At the r²SCAN level, O interstitial near the interface between Al₂O₃ and Ga-terminated GaAs(001) (1.0 Å into the amorphous Al2O3 from interface 2, the lower cation-terminated (001) face of GaAs against Al2O3, bonded to 1 Al + 2 Ga at charge +2, bonded to 1 Al + 2 Ga at charge -2) (remark: one site in one model; includes a wider rearrangement of the stack; the defect moves or rebonds away from this site; not converged with the cell's size; the same calculation in HSE06 missed its lab check) shows a defect transition level (0/-2) above EV of GaAs of 0.70 eV.